DFT results

crystal; symmetry; system; functional; remark; result
amorphous In-Ga-Zn oxide (In:Ga:Zn = 3:1:1); -; "Zn atom (bonded to 4 O; 3.85 Å from the defect) at interstitial H (charge -1; as H on metal; nearest metals In at 1.9 Å, In at 1.9 Å, Ga at 2.7 Å, Zn at 3.0 Å and Zn at 3.0 Å)"; r²SCAN; "such values missed their lab check; a learned potential made the glass; usually not the lowest form at this charge; includes a lasting rearrangement of the glass; the sign means little, as η is near 1"; "C_Q (e²qQ/h) of ⁶⁷Zn 25.8 MHz; asymmetry parameter η of the electric field gradient tensor 0.95"
Rh(CO)2 + CH3Cl abstraction channel of the gas-phase RhCl(CO)2 + CH3 reaction; -; -; transition-state theory with Eckart tunneling on PW6B95-D3(BJ)//ωB97X-D3(BJ); "not checked against measurements; the pair may be trapped as a complex"; "log10(k_∞/cm³ molecule⁻¹ s⁻¹) at 100 °C -16.5; log10(k_∞/cm³ molecule⁻¹ s⁻¹) at 200 °C -15.9; log10(k_∞/cm³ molecule⁻¹ s⁻¹) at 300 °C -15.4; log10(k_∞/cm³ molecule⁻¹ s⁻¹) at 400 °C -15.1"
gas-phase reaction [AlMe2Cl]2 → 2 AlMe2Cl; -; -; a collision-limit estimate on r2SCAN-D4//PBE0-D3(BJ); not checked against measurements; "common logarithm of an upper bound on the high-pressure-limit rate constant in s⁻¹ at 200 °C 5.0; common logarithm of an upper bound on the high-pressure-limit rate constant in s⁻¹ at 300 °C 7.4; common logarithm of an upper bound on the high-pressure-limit rate constant in s⁻¹ at 400 °C 9.1"
CH3Br* → CH3* + Br* on the N-terminated ε-TaN(10-11) surface; -; -; RPBE//rev-vdW-DF2; -; "transition-state energy relative to the adsorbed reactant 0.15 eV; transition-state energy relative to the gas-phase reactant -0.43 eV"
gaseous Cu(CH3C(O)CHC(CH2)O)(acac); -; acac: acetylacetonate; PBE0-D3(BJ)//ωB97X-D3(BJ); the singlet is spin-contaminated, so the true gap may be twice this; E_S − E_T 1.9 kJ/mol
C54 TiSi2; Fddd; In on Ti's site; RPBE; not checked against measurements; "Ω_rel 11.3 Å3; formation energy sensitivity to equibiaxial tensile strain in the (001) plane, ∂E_form/∂ε -125 meV/%; formation energy change per unit tensile strain under [100] uniaxial stress -25 meV/%"
GaN; P6_3mc; shear displacement of 1/3[-12-10] across the (10-10) slip plane, p-type with p = 10×10²⁰ /cm³, glide between planes spaced 1.84 Å; r²SCAN; not checked against measurements; "γ_us (normal relaxation only) 2494 mJ/m²; fractional slip displacement at the energy maximum, relaxed only along the plane normal 0.5; maximum restoring stress, relaxation along the plane normal only 25.84 GPa"
oxygen interstitial in melt-quenched amorphous InGaZnO4 (270 K/ps); -; at a site where it rests at charge 0 as a peroxide ion, with O bonded to Ga at 2.10 Å, In at 2.19 Å, Ga at 2.28 Å, and O bonded to In at 2.22 Å, In at 2.24 Å; HISS; "a learned potential made the glass; not checked against measurements, and a related check on crystals missed; a single hole may be bound too weakly; one site in one model; includes a lasting rearrangement of the glass"; "(-1/0) defect level below the bottom of the conduction band 1.26 eV; (-2/-1) defect level below the bottom of the conduction band 1.80 eV; (-1/0) defect level above the top of the valence band 2.24 eV; (-2/-1) defect level above the top of the valence band 1.70 eV"
reaction Ni(NO)* → Ni* + NO* on Si-terminated NiSi2(111); -; -; r2SCAN+rVV10//rev-vdW-DF2; "this method puts whole depositions too far uphill; the surface itself rearranges"; reaction energy E_rxn, non-interacting separate adsorbates -0.07 eV
splitting of surface-bound N2H4 into surface-bound NH2NH and one hydrogen adatom on iridium (111) precovered with methylcyclopentadienyl at an areal density of 1.9 nm⁻²; -; 1.61 nm² surface supercell; rev-vdW-DF2; "this method missed its lab check on clean surfaces' barriers; the clean surface's cell may differ in width"; transition-state destabilisation relative to the clean surface, both energies referenced to the gas (positive = less stable) 0.53 eV
Al(NMe2)3 adsorbed on bare Si(100), with buckled dimers (p(2×2)); -; coverage 0.85 per nm², intact; HSE06-D3//r2SCAN+rVV10; "the same calculation in r2SCAN+rVV10 missed its lab check; counts from the monomer, though the vapour can be largely dimers"; energy of adsorption, negative when adsorption is favorable -4.13 eV
gas-phase reaction AuMe(N2) → AuMe + N2; -; -; PBE0-D3(BJ); this method missed its lab check; "bond dissociation enthalpy (BDE) at 298 K 62.3 kJ/mol; ΔrS(298 K, 1 bar) 134 J/(mol K)"